DFT results

formula; symmetry; system; functional; remark; formation energy [eV per atom]
tetragonal Co2GdBaO5; P4/mmm; -; r²SCAN+U; -; -2.35
ZnxSn1−xO (x = 0.633); P6_3mc; random solid solution; r2SCAN meta-GGA; The cell didn't keep the structure that is given, since its atoms moved up to 1.8 Å from their sites, the atoms of one kind of site moved 0.42 Å together and it was strained by 6%, so its values are those of a distorted form; -1.39